Computed values

[rVV10] Pt3S4Te2 [C2/m, #12], neutral tellurium vacancy defect, 27-site supercell, all Δμ = 0 relative to the elemental phases: ΔEf = 1.60 eV